Sr6Ga7O16 [I-43d], (100) surface by r²SCAN → surface energy 0.73 J/m²